{"formula": "(001)-oriented trirutile ZnSb2O6 surface", "case": "14.0 Å film", "xc": "PBE+D3(BJ)", "E_vac − E_CBM [eV]": 6.22}
{"formula": "(11-20)-oriented trigonal AlIn2P2As surface", "sg": "No. 156", "case": "8.3 Å film", "xc": "HSE06@PBE", "E_vac − E_CBM [eV]": 3.72}
{"formula": "Te8Se", "sg": "C2", "case": "(100) surface, 7.4 Å film", "xc": "GGA-PBE", "E_vac − E_CBM [eV]": 4.02}
{"formula": "(100)-oriented tetragonal zirconium oxide ZrO2 surface", "sg": "No. 137", "case": "10.8 Å film", "xc": "GGA-PBE", "E_vac − E_CBM [eV]": 2.58, "lab value": "ZrO2 (phase not stated): electron affinity 2.5 eV"}
{"formula": "(001)-oriented scheelite-type ZrGeO4 surface", "case": "8.0 Å film", "xc": "optB88-vdW", "E_vac − E_CBM [eV]": 4.05}
{"formula": "monoclinic ordered MoS1.5Se0.5", "sg": "No. 8", "case": "two-dimensional crystal, 2 layers", "xc": "r²SCAN+rVV10", "remark": "doubtful", "E_vac − E_CBM [eV]": 4.72}
{"formula": "ordered Zr0.5Ti0.5SnS4", "case": "two-dimensional crystal", "xc": "revPBE", "E_vac − E_CBM [eV]": 6.14}
{"formula": "(100)-oriented orthorhombic ordered In0.5Al0.5N surface", "sg": "No. 33", "case": "8.6 Å film", "xc": "PBE+D3(BJ)", "E_vac − E_CBM [eV]": 4.13}
{"formula": "2H-WTe2", "case": "two-dimensional crystal, 3 layers", "xc": "LDA", "E_vac − E_CBM [eV]": 3.80}
{"formula": "low quartz (SiO2)", "case": "(0001) facet, 9.1 Å film", "xc": "GGA-PBEsol", "E_vac − E_CBM [eV]": 4.66, "lab value": "SiO2 (amorphous): electron affinity 0.9 eV (300 K, approximate)"}
{"formula": "(010)-oriented orthorhombic magnesium zinc oxide Mg2ZnO3 surface", "sg": "No. 71", "case": "6.4 Å film", "xc": "GGA-PBE", "E_vac − E_CBM [eV]": 2.72}
{"formula": "YSc4N5", "sg": "Immm", "case": "(010) surface, 6.9 Å film", "xc": "revTPSS", "E_vac − E_CBM [eV]": 3.15}